First-principles data

When the etch step (*O)2Si(OH)2 + HF(g) + NH3(g) → (*O)2SiF(OH) + H2O(g) + NH3(g) (HF replacing OH, with NH3 as the proton's relay) on a-SiO₂, surface OH number density = 4.1 per nm² (at a site where one Si atom starts bonded to O at 1.60, O at 1.63, O at 1.64, O at 1.64 Å, 1.45 nm² cell) is calculated with r2SCAN+rVV10 (remark: this method missed its lab check on barriers; one patch of a glass that a learned potential made; one site of one small amorphous model; the surface is metastable, as it has a lower form), the Ea from the adsorbed state is 0.69 eV, the relative energy of the transition state, with the separated reactants as zero is -1.14 eV, the backward barrier from an intermediate is 0.13 eV and the overall barrier height with desorption, max(Ej − Ei) for state j after state i is 1.58 eV.
We ran ωB97X-D3(BJ) on the exchange reaction VCl₄(g) + SiH₂I₂(g) → VCl₃I(g) + SiH₂ClI(g) and found that its ΔrS(298 K, 1 bar) is 16.3 J/(mol K) and its zero-point vibrational energy contribution to the heat of reaction is 0.5 kJ mol⁻¹.
We ran DFT-PBEsol on Ruddlesden-Popper Sr5Ti4O13 with 2 K for Sr and 2 Ta for Ti in 2 formula units (lowest arrangement found, stress-free, space group C2) (remark: not checked against measurements) and found that its ω_min of the optical phonons at Γ (44-atom cell, nonanalytic term excluded) is 28 1/cm and its Gamma-point frequency of the top optical branch (44-atom cell, nonanalytic term omitted) is 861 1/cm.
When isolated Mn(ads) on biaxially strained Pt(111) (ε = −1.5%, compressive) is calculated with transition-state theory on RPBE with r2SCAN+rVV10's prefactor (remark: not checked against measurements), the site-to-site jump frequency per path along the easiest direction at 25 °C is 1.2e+10 s⁻¹, the site-to-site jump frequency per path along the easiest direction at 100 °C is 3.5e+10 s⁻¹ and the site-to-site jump frequency per path along the easiest direction at 250 °C is 1.2e+11 s⁻¹.